Crystal  Functional  Remark  Standard deviation over sites of the lowest single-hop barrier (charge 0, from two H on metals to H2) [eV]
O vacancy containing two H atoms in an a-InGaZnO4 model cooled at 270 K/ps  HSE06  a learned potential made the glass; not checked against measurements; a larger cell would probably lower r2SCAN's barrier at some sites  0.23